Calculations on SrLaTiMoO$_{6}$ (space group P-1) with r²SCAN yield a formation energy of -3.14 eV/atom. Calculations on GaAl$_{2}$CrO$_{6}$ (space group R3) with r2SCAN+U yield a formation energy of -2.82 eV/atom. Calculations on tetragonal palladous oxide (space group P4$_{2}$/mmc) with GGA-PBE yield a formation energy of -0.45 eV/atom. Experimentally, it has a formation enthalpy of -120 kJ/mol. Calculations on Na$_{2}$SiSe$_{3}$ (space group Cc) with r²SCAN yield a formation energy of -0.99 eV/atom. Calculations on NbReSi (space group P-62m) with GGA-PBE yield a formation energy of -0.51 eV/atom. Calculations on Cs$_{2}$GaH$_{4}$I (space group P4/nbm) with r²SCAN yield a formation energy of -0.63 eV/atom. Calculations on Mg$_{2}$Pt$_{2}$Ga (space group Immm) with GGA-PBE yield a formation energy of -0.78 eV/atom. Calculations on Lu$_{2}$HO$_{2}$F (space group P4$_{2}$mc) with r2SCAN+rVV10 yield a formation energy of -3.30 eV/atom.